When monoclinic InGaSeS (P2_1) (2/2 superlattice) is calculated with PET-OMAD-S (machine-learned potential), the mean atomic volume is 22.6 Å^3/atom. When Sn2CSi (P-4m2) is calculated with r²SCAN, the mean atomic volume is 21.3 Å^3/atom. We ran DFT-LDA on trigonal MoWAl2N4 (P3m1) (2/2 superlattice) and found that its mean atomic volume is 10.8 Å^3/atom. We ran SevenNet-0+D3(BJ) (machine-learned potential) on trigonal ordered Al0.5Ga0.5N (P3m1) (3/3 superlattice) and found that its mean atomic volume is 10.9 Å^3/atom.